First-principles data

| Compound | Space group | Case | Theory | Remark | Result |
|---|---|---|---|---|---|
| orthorhombic Sr2OIBr | Ima2, No. 46 | - | LDA | doubtful | hole mass (harmonic mean over directions) 1.019 m_e |
| tetragonal ordered CaSe0.75Te0.25 | I4/mmm, No. 139 | - | r2SCAN | - | hole mass (harmonic mean over directions) 0.410 m_e |
| cubic ordered Mg0.5Zn0.5NaF3 | Fm-3m, No. 225 | - | r2SCAN | doubtful | hole mass (harmonic mean over directions) 5.059 m_e |
| orthorhombic Cs2Na2PoTe | Imma, No. 74 | - | optB86b-vdW | - | hole mass (harmonic mean over directions) 0.848 m_e |
| NaSrZnBi | F-43m | - | PBEsol | doubtful: the gap is so narrow that the bands may be inverted | hole mass (harmonic mean over directions) 0.211 m_e |
| tetragonal ordered BeSn0.5Si0.5As2 | I-4, No. 82 | - | PBEsol | - | hole mass (harmonic mean over directions) 0.184 m_e; shear modulus (Hill average) 48.89 GPa; Young's modulus (Hill average) 120.1 GPa; elastic constant C11 121.6 GPa; elastic constant C12 51.13 GPa |
| tetragonal Na2TlTaSe4 | I-42m, No. 121 | - | PBEsol | - | hole mass (harmonic mean over directions) 0.647 m_e; shear modulus (Hill average) 5.66 GPa; Young's modulus (Hill average) 15.72 GPa; elastic constant C11 40.70 GPa; elastic constant C12 14.05 GPa |
| tetragonal RbCsZnO2 | I4mm, No. 107 | - | r²SCAN+D3(BJ) | doubtful | hole mass (harmonic mean over directions) 1.942 m_e |
| cubic CaSrMgMoO6 | F-43m, No. 216 | - | PBEsol | doubtful | hole mass (harmonic mean over directions) 1.306 m_e |
| monoclinic BeCd3Te3S | Cm, No. 8 | - | r²SCAN+D3(BJ)-ATM | - | hole mass (harmonic mean over directions) 0.279 m_e |
| tetragonal Tl2HSCl | P4mm, No. 99 | - | PBEsol | - | hole mass (harmonic mean over directions) 0.283 m_e |
| tetragonal ordered CdS0.25Te0.75 | I-42m, No. 121 | - | PBEsol | - | hole mass (harmonic mean over directions) 0.159 m_e; shear modulus (Hill average) 14.77 GPa; Young's modulus (Hill average) 39.98 GPa; elastic constant C11 57.45 GPa; elastic constant C12 39.53 GPa; elastic constant C13 39.54 GPa |
| monoclinic ordered Cd2PbSe1.5S0.5Te | C2, No. 5 | - | r2SCAN | doubtful | hole mass (harmonic mean over directions) 0.773 m_e |
| tetragonal RbCuSe | I4/mmm, No. 139 | - | LDA | doubtful | hole mass (harmonic mean over directions) 2.251 m_e |
| rhombohedral BaMgC2O6 | R-3, No. 148 | - | PBEsol | doubtful | hole mass (harmonic mean over directions) 2.269 m_e |
| cubic Mg2FeH6 | Fm-3m, No. 225 | at 10 GPa | PBEsol | doubtful | hole mass (harmonic mean over directions) 7.118 m_e |